Simulation summary

GLLB-SC run on HfPtS2Se2 (P3m1), uniaxially strained by -1% along [1-100] (remark: doubtful) finished: hole mass (harmonic mean over directions) = 1.300 m_e